compound	theory	adatom–Rh bond length (shortest) at the most stable site [Å]	vertical distance above the outermost atom of the clean surface, at the minimum-energy site [Å]	Bader charge at the most stable site [e]	abs(μ_spin) on the adatom (Hirshfeld, lowest site) [μ_B]	E(hcp) − E(fcc) [eV]
one adsorbed V atom on an Rh(111) substrate	GGA-PBEsol	2.21	1.56	0.94	0.00	-0.224